DFT results

We ran optB88-vdW on CaPdAlSi2 (I-4m2) (+1.2% biaxial strain in the (100) plane) and found that its V/N is 18.1 Å^3/atom.
When NbZn2Ga (P4/mmm) (-0.75% uniaxial strain along [100]) is calculated with GGA-PBEsol, the V/N is 14.7 Å^3/atom.
We ran r²SCAN+SOC on HfZrTi2Ta4Ge4 (Amm2) (at 16 GPa) and found that its V/N is 16.3 Å^3/atom.
When SnBr2I2 (C2/c) (at 3 GPa) is calculated with rVV10, the V/N is 33.6 Å^3/atom.